- HoKS₂ (11-20) (space group R-3m), slab thickness = 4.0 Å: DFT (PBEsol) (remark: not the ground state) conduction band minimum below the vacuum level 4.3 eV